DFT results

Task: estimate the PBEsol result for B8CrMn (C2/m).
Answer: N(E) within ~0.2 eV of EF 0.189 states/eV per atom, near-EF spin polarization 32.00 % and maximum spin magnetic moment on a single atom 0.503 Bohr magnetons

Task: estimate the PBE+D4 result for As2Mg4Se (P4/mmm).
Answer: N(E) within ~0.2 eV of EF 0.384 states/eV per atom

Q: What does PBE give for NiOSrTe (Cmcm) (pressure: 4 GPa) (remark: doubtful: the average over energy may be far from the value at the Fermi level itself, and can even change the other way)?
A: The N(E) within ~0.2 eV of EF is 0.417 states/eV per atom.

Q: What does PBE+D3(BJ) give for NbSe4V (P-6m2) (+1.6% equibiaxial strain in (0001))?
A: The N(E) within ~0.2 eV of EF is 0.578 states/eV per atom, the near-EF spin polarization is -18.21 %, the maximum spin magnetic moment on a single atom is 0.927 Bohr magnetons, the strain energy Es is 5.412 meV/atom and the ⟨σ∥⟩ (tension positive) is 2.822 GPa.

Q: What does LDA give for silver indium selenide (AgInSe2) (I4/mcm)?
A: The N(E) within ~0.2 eV of EF is 0.030 states/eV per atom.

Q: What does PBEsol give for Co6GeSiTa (P-6)?
A: The N(E) within ~0.2 eV of EF is 1.087 states/eV per atom and the maximum spin magnetic moment on a single atom is 0.719 Bohr magnetons.

Task: estimate the PBEsol result for CPbSiSn (Pmm2) (constrained to the GeSiCSn lattice).
Answer: N(E) within ~0.2 eV of EF 0.272 states/eV per atom

Task: estimate the r2SCAN result for Ta (Fm-3m).
Answer: N(E) within ~0.2 eV of EF 1.183 states/eV per atom and average electron speed at the Fermi level 5.570 10⁵ m/s

Task: estimate the PBEsol result for iron (Fe) (Fm-3m).
Answer: N(E) within ~0.2 eV of EF 1.636 states/eV per atom, average electron speed at the Fermi level 3.779 10⁵ m/s, near-EF spin polarization -8.25 %, arithmetic mean of the Voigt and Reuss shear moduli 188.6 GPa, aggregate Young's modulus Y (VRH) 467.8 GPa and C44 261.6 GPa
When Fe (bcc, Im-3m) is measured, the shear modulus is 81.6 GPa and the Young's modulus is 211 GPa.

Task: estimate the PW91 result for CNVW (R3m) (-2% [0001] uniaxial strain).
Answer: N(E) within ~0.2 eV of EF 0.485 states/eV per atom, average electron speed at the Fermi level 4.192 10⁵ m/s, strain energy Es 4.182 meV/atom and uniaxial stress σ (positive in tension) -6.770 GPa

Q: What does r2SCAN give for CaPd2As2 (I4/mmm)?
A: The N(E) within ~0.2 eV of EF is 0.350 states/eV per atom.

Q: What does LDA give for TiW3 (P2/m) (-1.5% uniaxial strain along [001])?
A: The N(E) within ~0.2 eV of EF is 0.819 states/eV per atom, the strain energy Es is 2.954 meV/atom and the uniaxial stress σ (positive in tension) is -4.260 GPa.

Q: What does rVV10 give for HfN2Ta (P-6m2)?
A: The N(E) within ~0.2 eV of EF is 0.334 states/eV per atom.

Q: What does PBEsol give for palladium (Pd) (pressure: 2.5 GPa)?
A: The N(E) within ~0.2 eV of EF is 2.109 states/eV per atom, the average electron speed at the Fermi level is 3.008 10⁵ m/s and the melting point is 1917 K.
In experiments on Pd (Fm-3m) at ambient pressure, the melting point is 1552 °C (99.99% purity).

Task: estimate the PBEsol result for Ga5AsSb4 (R3m) (-1% biaxial strain in the (10-10) plane).
Answer: N(E) within ~0.2 eV of EF 0.025 states/eV per atom, strain energy Es 2.060 meV/atom and ⟨σ∥⟩ (tension positive) -1.130 GPa

Q: What does PW91 give for zirconium carbosulfide MAX phase (P6_3/mmc)?
A: The N(E) within ~0.2 eV of EF is 0.207 states/eV per atom.

Task: estimate the LDA result for As2Ga3In2N3 (R3m).
Answer: N(E) within ~0.2 eV of EF 0.181 states/eV per atom

Task: estimate the r2SCAN result for IrGe (Pnma) (-1% biaxial strain in the (001) plane).
Answer: N(E) within ~0.2 eV of EF 0.504 states/eV per atom, strain energy Es 3.239 meV/atom and ⟨σ∥⟩ (tension positive) -3.006 GPa

Task: estimate the r2SCAN result for Pd3Pt (Pm-3m) (on the lattice of Fe3Pt).
Answer: N(E) within ~0.2 eV of EF 1.524 states/eV per atom and average electron speed at the Fermi level 3.346 10⁵ m/s

Q: What does PBE give for AlIr (P3m1) (-2% equibiaxial strain in (0001))?
A: The N(E) within ~0.2 eV of EF is 0.564 states/eV per atom, the strain energy Es is 13.71 meV/atom and the ⟨σ∥⟩ (tension positive) is -8.064 GPa.

Task: estimate the LDA (VWN) result for B20 manganese monosilicide.
Answer: N(E) within ~0.2 eV of EF 0.834 states/eV per atom, near-EF spin polarization -23.89 % and maximum spin magnetic moment on a single atom 0.818 Bohr magnetons
Measurements on it find an ordered moment of 0.4 μB (cubic B20, for Mn, helimagnetic ordered state).

Task: estimate the PBE+D3(BJ) result for MoNbS3Se (P3m1) (-1% [1-100] uniaxial strain).
Answer: N(E) within ~0.2 eV of EF 0.449 states/eV per atom, strain energy Es 1.129 meV/atom and uniaxial stress σ (positive in tension) -1.790 GPa

Q: What does PBEsol give for tantalum phosphide (TaP) (P-6m2) (constrained to the MoP lattice)?
A: The N(E) within ~0.2 eV of EF is 0.152 states/eV per atom and the average electron speed at the Fermi level is 4.727 10⁵ m/s.

Task: estimate the LDA (VWN) result for Mn2Ge2Se3Te (Pm) (-2.4% uniaxial strain along [100]).
Answer: N(E) within ~0.2 eV of EF 0.337 states/eV per atom, near-EF spin polarization -12.54 % and maximum spin magnetic moment on a single atom 4.200 Bohr magnetons